Simulation summary

Calculations on sodium in an interstitial position (Na_i) in Al3O3N (R-3m, No. 166) with r²SCAN yield a change of the cell's net moment with one Na atom added of 0.00 μB.
With r²SCAN, we obtain for SrTiTeO6 (P312, No. 149) a shear modulus of 47 GPa and a Young's modulus of 123 GPa.
With HSE06 with spin-orbit coupling where it matters, over all directions, we obtain for MgZnO2 (P3m1, No. 156) a mean electron effective mass of 0.31 m_e.
Calculations on palladium in an interstitial position (Pd_i) in Cd3ZnTe4 (I-42m, No. 121) with the study of a defect (r²SCAN, against HSE06's band edges) yield a defect's formation energy in mid-gap, under the growth that favours it of 1.19 eV and an interstitial's formation energy in mid-gap, from its element of 0.77 eV.
Calculations on double perovskite Cs2NaYF6 with r²SCAN yield a net magnetic moment of 0.00 μB/atom.
Calculations on the (130) surface of Zr4CuN2 (Cmcm) with r²SCAN yield a surface energy of 1.76 J/m2.
Calculations on Ba3V2O7 (I4/mmm, No. 139) with r²SCAN yield a volume of 13.8 Å³/atom.
Calculations on Sn3(P2O7)2 (P21/c, No. 14) with HSE06 yield a formation energy of -2.03 eV/atom.
With G0W0 with the Bethe-Salpeter equation (from r²SCAN), we obtain for CaSnF6 (R-3, No. 148) a computed optical gap by G0W0 and the Bethe-Salpeter equation of 8.27 eV, an energy of the lowest direct exciton by G0W0 and the Bethe-Salpeter equation of 8.29 eV and a computed binding energy of the exciton that the optical gap counts of 2.39 eV.
Calculations on PdAu2 (C2/m, No. 12) with r²SCAN+rVV10 yield a bulk modulus of 177 GPa.
With HSE06, we obtain for cubic double perovskite Ba2YBiO6 a computed least direct gap of 3.84 eV and a computed band gap with spin-orbit coupling of 3.88 eV.
With r²SCAN, we obtain for BaGeO3 (P212121, No. 19) a volume of 17.1 Å³/atom.
With r²SCAN+rVV10, we obtain for Sr2MgZr3O9 (P4/mmm, No. 123) a density of 4.89 g/cm³, an energy above competing phases of 289 meV/atom and a cohesive energy of 6.58 eV/atom.
With r²SCAN, we obtain for interstitial Al in rock-salt CdS (Fm-3m) (remark: may include the filling of a band) a binding energy of one added Al atom of -1.15 eV and a voltage for one added Al atom of -0.38 V.
With r²SCAN, we obtain for TiTa6W5 (P2/m, No. 10) a volume of 16.9 Å³/atom.
Calculations on Ba6ZrS8 (Fm-3m) with r²SCAN+rVV10 yield a volume of 32.8 Å³/atom.